DFT results

Compound & Symmetry & System & Method & Result \\
\hline
dwornikite (NiSO4·H2O) & - & evaluated at temperature T = 300 K & r2SCAN+U & frequency below which heat is carried (90%) 188 cm-1 \\
cubic Sn2Ag3Si3P6 & I-43m, no. 217 & evaluated at temperature T = 300 K & r2SCAN & frequency below which heat is carried (50%) 39 cm-1; frequency below which heat is carried (90%) 221 cm-1 \\
LaTa3O9 & Pnma & at 300 K & r2SCAN & frequency below which heat is carried (50%) 82 cm-1; frequency below which heat is carried (90%) 343 cm-1 \\
skutterudite iridium triphosphide & - & evaluated at temperature T = 600 K & r2SCAN & frequency below which heat is carried (50%) 60 cm-1; frequency below which heat is carried (90%) 139 cm-1 \\
cubic Zn4P6N12Te & I-43m, no. 217 & evaluated at temperature T = 600 K & r2SCAN & frequency below which heat is carried (50%) 57 cm-1; frequency below which heat is carried (90%) 326 cm-1 \\
monoclinic TiGa2O5 & C2/c, no. 15 & evaluated at temperature T = 300 K & r2SCAN & frequency below which heat is carried (50%) 88 cm-1; frequency below which heat is carried (90%) 321 cm-1 \\